Calculated properties

With WC, we obtain for intermetallic YAu2Al3 [No. 191] a density of electronic states g(E) within roughly 0.4 eV on either side of the Fermi level of 0.287 states/eV per atom.

Calculations on Sn_Mg (11-fold site) in intermetallic Mg4Ag2Cu [No. 166] (1 in every 16 substituted) with HSE06 yield a density of electronic states g(E) within roughly 0.4 eV on either side of the Fermi level of 0.290 states/eV per atom.

With r²SCAN, we obtain for Bi substituting for Te in TaW3Se7Te [P3m1] (1 in 4) a density of electronic states g(E) within roughly 0.4 eV on either side of the Fermi level of 0.174 states/eV per atom.

With r²SCAN, we obtain for the molybdenum phosphide Mo8P5 [No. 6] a density of electronic states g(E) within roughly 0.4 eV on either side of the Fermi level of 0.529 states/eV per atom.

Calculations on NiCu2Al [P4/mmm] with r2SCAN+rVV10 yield a density of electronic states g(E) within roughly 0.4 eV on either side of the Fermi level of 0.398 states/eV per atom.

With PBEsol, we obtain for Hf_W⁰ (site 2 of 2) in hafnium tungsten titanium oxide HfW2TiO8 [No. 35] (periodic cell with 24 atoms) a density of electronic states g(E) within roughly 0.4 eV on either side of the Fermi level of 0.343 states/eV per atom.

With r²SCAN, we obtain for Ir_Sc⁰ in intermetallic Sc2HfIr9 [No. 123] (periodic cell with 24 atoms) a density of electronic states g(E) within roughly 0.4 eV on either side of the Fermi level of 0.715 states/eV per atom.

Calculations on BaAg2Zn2 [Fmmm] with HSE06 yield a density of electronic states g(E) within roughly 0.4 eV on either side of the Fermi level of 0.412 states/eV per atom.

Calculations on the chromium palladium antimonide Cr2Pd9Sb [No. 123] with PBEsol yield a density of electronic states g(E) within roughly 0.4 eV on either side of the Fermi level of 0.968 states/eV per atom, a degree of spin polarisation around EF of 48.57 % and a largest atomic spin magnetic moment of 2.917 μ_B.

With LDA, we obtain for Sb_Pd in intermetallic Pd3In [No. 221] (1 in every 24 substituted) a density of electronic states g(E) within roughly 0.4 eV on either side of the Fermi level of 0.464 states/eV per atom.

Calculations on Au_Al in aluminium diboride [No. 191] (1 in every 24 substituted) with r2SCAN+SOC yield a density of electronic states g(E) within roughly 0.4 eV on either side of the Fermi level of 0.130 states/eV per atom.

With LDA, we obtain for intermetallic VMo7 [No. 123] a density of electronic states g(E) within roughly 0.4 eV on either side of the Fermi level of 0.587 states/eV per atom.

Calculations on v_B⁰ (site 1 of 3) in tantalum niobium molybdenum boride Ta2NbMoB4 [No. 38] (periodic cell with 24 atoms) with PBEsol+SOC yield a density of electronic states g(E) within roughly 0.4 eV on either side of the Fermi level of 0.274 states/eV per atom.

With r2SCAN+SOC, we obtain for intermetallic Ir8ZnSn15 [No. 216] a density of electronic states g(E) within roughly 0.4 eV on either side of the Fermi level of 0.431 states/eV per atom.

Calculations on H_i⁰ in potassium sodium cadmium fluoride K2NaCdF6 [No. 87] (periodic cell with 30 atoms) with LDA (remark: doubtful: the average over energy may be far from the value at the Fermi level itself, and can even change the other way) yield a density of electronic states g(E) within roughly 0.4 eV on either side of the Fermi level of 0.445 states/eV per atom.

With PBEsol, we obtain for Cu2MnGeTe4 [Fmm2] a density of electronic states g(E) within roughly 0.4 eV on either side of the Fermi level of 0.305 states/eV per atom, a degree of spin polarisation around EF of 8.69 % and a largest atomic spin magnetic moment of 3.867 μ_B.

With HSE06, we obtain for v_In⁰ in intermetallic AgCu3In [No. 2] (periodic cell with 30 atoms) a density of electronic states g(E) within roughly 0.4 eV on either side of the Fermi level of 0.252 states/eV per atom.

With PBEsol, we obtain for In substituting for Mg in MgSc4Ag2Zn [R-3m] (1 in 4) a density of electronic states g(E) within roughly 0.4 eV on either side of the Fermi level of 1.030 states/eV per atom.

Calculations on Sn_Ge in CaRh6Ge3Sb [No. 187] (1 in every 9 substituted) with r2SCAN+rVV10+SOC yield a density of electronic states g(E) within roughly 0.4 eV on either side of the Fermi level of 0.389 states/eV per atom.

With r²SCAN, we obtain for intermetallic Ga2Mg5Bi [No. 139] (remark: doubtful) a density of electronic states g(E) within roughly 0.4 eV on either side of the Fermi level of 0.299 states/eV per atom and an enthalpy of mixing ΔH_mix from the Pm-3m end members GaBi3 and GaMg3 of -45.19 meV per atom.

Calculations on Ni2AlSiGe2 [No. 1] with LDA yield a density of electronic states g(E) within roughly 0.4 eV on either side of the Fermi level of 0.254 states/eV per atom.

With MS-B86bl, we obtain for intermetallic HfPdNiAl [No. 186] a density of electronic states g(E) within roughly 0.4 eV on either side of the Fermi level of 0.529 states/eV per atom.

With HSE06, we obtain for N_i⁰ in tantalum aluminum sulfide Ta4AlS8 [No. 119] (periodic cell with 26 atoms) a density of electronic states g(E) within roughly 0.4 eV on either side of the Fermi level of 0.182 states/eV per atom.

Calculations on v_Sc⁰ (next to 1 B and 5 Cl) in Sc4BBrCl4 [No. 12] (periodic cell with 30 atoms) with r²SCAN yield a density of electronic states g(E) within roughly 0.4 eV on either side of the Fermi level of 0.294 states/eV per atom.

Calculations on W_V (site 1 of 2) in calcium vanadium antimonide CaV3Sb4 [No. 69] (1 in every 12 substituted) with HSE03 yield a density of electronic states g(E) within roughly 0.4 eV on either side of the Fermi level of 0.614 states/eV per atom.

With BLYP, we obtain for P_Ge in copper germanium selenide [No. 8] (1 in every 5 substituted) a density of electronic states g(E) within roughly 0.4 eV on either side of the Fermi level of 0.253 states/eV per atom.

Calculations on intermetallic ScZrRuCo [No. 216] with PBEsol yield a density of electronic states g(E) within roughly 0.4 eV on either side of the Fermi level of 0.533 states/eV per atom.

With rSCAN, we obtain for Bi_Ta (3-fold site) in tantalum niobium nitride Ta2NbN3 [No. 174] (1 in every 12 substituted) a density of electronic states g(E) within roughly 0.4 eV on either side of the Fermi level of 0.142 states/eV per atom.

With mBEEF, we obtain for I substituting for Te in Nb5Te [C2/m] (1 in 4) a density of electronic states g(E) within roughly 0.4 eV on either side of the Fermi level of 0.749 states/eV per atom.

Calculations on Pt_Ir (4-fold site) in magnesium iridium aluminum boride Mg2Ir5AlB2 [No. 127] (1 in every 20 substituted) with HSE06 yield a density of electronic states g(E) within roughly 0.4 eV on either side of the Fermi level of 0.182 states/eV per atom.

Calculations on the lanthanum aluminum tin silicide La2Al4SnSi3 [No. 38] with HSE06 yield a density of electronic states g(E) within roughly 0.4 eV on either side of the Fermi level of 0.438 states/eV per atom, a frequency of the highest optical mode at Γ in the computed cell of 356.0 1/cm and an enthalpy of mixing ΔH_mix from the I4/mmm end members LaAl2Si2 and LaAl2Sn2 of 21.25 meV per atom.

With LAK, we obtain for the tungsten indium oxide WInO4 [No. 47] a density of electronic states g(E) within roughly 0.4 eV on either side of the Fermi level of 0.278 states/eV per atom.